Formula & Case & Theory & Remark & Result \\
\hline
low quartz (O₂Si) & complex of a vacancy on the O sublattice and Hf on the Si site, charge +1, spin 1/2, about C1 symmetry, nucleus: O with 1 Si at 1.63 Å and 1 Hf at 1.88 Å, 4.57 Å from the atom with the most spin & PBEsol on HSE06 geometries & this charge is never the stable one & isotropic ¹⁷O hyperfine coupling a -3.27 MHz; axial ¹⁷O hyperfine coupling b (A∥ = a + 2b) -3.05 MHz; quadrupole coupling eQVzz/h of ¹⁷O -2.62 MHz; net spin on the atom (in its Voronoi cell) 0.019 electrons \\
baddeleyite-type HfO₂ & complex of a vacancy on the O sublattice and Ti on the Hf site, charge -1, spin 1/2, on the O site with 3 Hf at a mean 2.08 Å, about C1 symmetry, nucleus: O with 2 Hf at 2.02 to 2.09 Å and 1 Ti at 2.04 Å, 2.04 Å from the atom with the most spin & HSE06 & - & isotropic ¹⁷O hyperfine coupling a 6.29 MHz; axial ¹⁷O hyperfine coupling b (A∥ = a + 2b) -1.50 MHz; net spin on the atom (in its Voronoi cell) 0.013 electrons; net s spin on the atom (in its PAW sphere) -0.001 electrons; net p spin on the atom (in its PAW sphere) -0.004 electrons \\